First-principles data

Crystal & Space group & System & Method & Energy relative to the unstrained cell [meV/atom] & Mean in-plane stress, positive in tension [GPa] \\
\hline
Sc2Se3 & Pnma & -1% biaxial strain in the (100) plane & DFT (PBE) & 1.798 & -1.300 \\